Computed values

[r2SCAN meta-GGA] hexagonal Sn4Hf5 in P63/mcm, r2SCAN structure: Fermi velocity averaged over the Fermi surface = 4.54 ×10⁵ m/s
[ωB97M-V//ωB97X-D3(BJ)] gas-phase dissociative ionization e⁻ + C2F5CH=CH2 → CF3CF2CHCH⁺ (rearranged) + H + 2 e⁻, parent molecule: 3,3,4,4,4-pentafluoro-1-butene: 0 K thermochemical limit for the reaction = 13.11 eV